With GGA-PBEsol, we obtain for ordered Al0.75Ga0.25Sb0.75As0.25 (space group R3m, #160) an energy of formation of -0.16 eV/atom. Calculations on α-quartz silica with GGA-PBE yield an energy of formation of -2.78 eV/atom. Experiment gives it a formation enthalpy of -910.7 kJ/mol (alpha quartz, single crystal, 298.15 K). With LDA, we obtain for a (001)-oriented surface of silicon-I (9.5 Å film, hydrogen-capped) (remark: doubtful: it includes the strain energy of another functional's geometry) a surface energy relative to the bulk and H2 molecules of 0.339 J/m². Calculations on Co substituting for Cu in fluorite-type Al2Cu (space group Fm-3m) (12.5% Co) with GGA-PBE yield a density of states within about 0.4 eV of the Fermi level of 0.350 states/eV per atom. Calculations on Ta_W in NbWS3Se (space group P3m1, #156) (1 in 4) with PBE+D3(BJ) (remark: doubtful) yield a density of states within about 0.4 eV of the Fermi level of 0.497 states/eV per atom. With RPBE+D3, we obtain for a (010)-oriented surface of ordered Sn0.5Si0.5O2 (space group P2_1/c, #14) (9.1 Å film) an electron affinity of 5.48 eV. With PET-OMat-S (machine-learned potential), we obtain for Al_Cd (12-fold site) in KCd13 (space group Fm-3c, #226) (1 in 26) a substitution energy of 0.17 eV. With vdW-DF-cx, we obtain for neutral Bi_As (next to 3 Bi) in Bi3As5 (space group R3m, #160) (32-atom cell) a theoretical gap between filled and empty levels of 0.000 eV.